DFT (r2SCAN) predicts that a Si dangling bond (backed by one Ge, one O and one Si) near the interface of HfO2/SiO2 on Si0.5Ge0.5(001) strained to Si (0.4 Å into the Si0.5Ge0.5 from interface 4, the lower (001) face of Si0.5Ge0.5 against SiO2, total charge 0, reaction: Si• + HF → Si-F + H) (remark: one path at one site in one model; not checked against measurements) has a reaction energy from separated reactants to separated products of -0.35 eV.
RPBE gives a Si dangling bond (back-bonded to two Ge and one O) near the HfO$_{2}$/SiO$_{2}$/Si$_{0.75}$Ge$_{0.25}$(001) interface with Si$_{0.75}$Ge$_{0.25}$ strained to Si (0.4 Å into the Si0.75Ge0.25 from interface 4, the lower (001) face of Si0.75Ge0.25 against SiO2, total charge 0, reaction: Si• + HCl → Si-Cl + H) (remark: one path at one site in one model; not checked against measurements) a reaction energy from separated reactants to separated products of 0.60 eV.
LC-ωPBE gives a Ga dangling bond (backed by three N) near the interface of SiO2 on the polar faces of Al0.25Ga0.75N (0.6 Å into the Al0.25Ga0.75N from interface 1, the metal face, (0001), of Al0.25Ga0.75N against SiO2, total charge 0, reaction: Ga• + H2 → Ga-H + H) (remark: one path at one site in one model; not checked against measurements) a reaction energy from separated reactants to separated products of 1.01 eV.
hybrid DFT (HSE06) gives an N dangling bond (backed by two Ga and one Al) near the interface of Si3N4 on the polar faces of Al0.25Ga0.75N (0.8 Å into the Al0.25Ga0.75N from interface 2, the N face, (000-1), of Al0.25Ga0.75N against Si3N4, total charge 0, reaction: N• + H2 → N-H + H) (remark: one path at one site in one model; not checked against measurements) a reaction energy from separated reactants to separated products of -0.34 eV.
RPBE gives Si_2O≡Si dangling bond near the Si(001)/HfO$_{2}$ interface (0.4 Å into the Si from interface 1, the upper (001) face of Si against HfO2, total charge 0, reaction: Si• + H2 → Si-H + H) (remark: one path at one site in one model; the same calculation in HSE06 missed its lab check) a reaction energy from separated reactants to separated products of 1.18 eV.
r2SCAN+rVV10 gives a Si dangling bond (three Si back-bonds) near the interface of SiO$_{2}$ on Si$_{0.75}$Ge$_{0.25}$(001) coherently strained to Si (0.8 Å into the Si0.75Ge0.25 from interface 2, total charge 0, reaction: Si• + HF → Si-F + H) (remark: one path at one site in one model; not checked against measurements) a reaction energy from separated reactants to separated products of 0.27 eV.
hybrid DFT (HSE06) gives a Si dangling bond (backed by two Si and one Ge, a centre of the Pb family) near the interface of SiO$_{2}$/Si$_{0.5}$Ge$_{0.5}$(001) strained to Si (0.9 Å into the Si0.5Ge0.5 from interface 1, total charge 0, reaction: Si• + HCl → Si-Cl + H) (remark: one path at one site in one model; not checked against measurements) a reaction energy from separated reactants to separated products of 0.75 eV.
RPBE predicts that a silicon dangling bond with three oxygen back bonds near the interface between SiO$_{2}$ and Si(001) (model 4) (3.3 Å into the amorphous SiO2 from interface 1, total charge 0, reaction: Si• + HF → Si-F + H) (remark: one path at one site in one model; not checked against measurements) has a reaction energy from separated reactants to separated products of -0.58 eV.
DFT (r2SCAN) predicts that a Ge-centred dangling bond with Si₂Ge back-bonds near the SiO$_{2}$/Si$_{0.25}$Ge$_{0.75}$(001) interface with Si$_{0.25}$Ge$_{0.75}$ at its own relaxed lattice constant (0.9 Å into the Si0.25Ge0.75 from interface 1, total charge 0, reaction: Ge• + H2 → Ge-H + H) (remark: one path at one site in one model; the same calculation in HSE06 missed its lab check) has a reaction energy from separated reactants to separated products of 1.38 eV.
HISS predicts that a Si3≡Si• dangling bond near the Si$_{2}$N$_{2}$O/Si(001) interface (1.0 Å into the Si from interface 2, total charge 0, reaction: Si• + H2 → Si-H + H) (remark: one path at one site in one model; an end point may not be fully relaxed; the same calculation in HSE06 missed its lab check) has a reaction energy from separated reactants to separated products of 1.16 eV.
hybrid DFT (HSE06) predicts that an N dangling bond (backed by three Al) near the interface of Al$_{2}$O$_{3}$ on Al$_{0.25}$Ga$_{0.75}$N(0001) (1.1 Å into the Al0.25Ga0.75N from interface 2, the N face, (000-1), of Al0.25Ga0.75N against Al2O3, total charge 0, reaction: N• + H2 → N-H + H) (remark: one path at one site in one model; not checked against measurements) has a reaction energy from separated reactants to separated products of -0.29 eV.
LC-ωPBE predicts that a threefold-coordinated Si atom (Si_2O≡Si•) near the interface of La-doped HfO$_{2}$/SiO$_{2}$ on Si(001) (0.4 Å into the Si from interface 4, the lower (001) face of Si against SiO2, total charge 0, reaction: Si• + H2 → Si-H + H) (remark: one path at one site in one model; the same calculation in HSE06 missed its lab check) has a reaction energy from separated reactants to separated products of 0.77 eV.